{"compound": "α-quartz GeO2", "space_group": "P3121", "system": "Al on Ge's site next to P on Ge's site, charge 0, C1 symmetry", "method": "HSE06 at r²SCAN's lattice", "mean distance from P to 4 O neighbours (for the defect's P) [Å]": 1.536, "mean distance from Al to 3 O neighbours (for the defect's Al) [Å]": 1.728}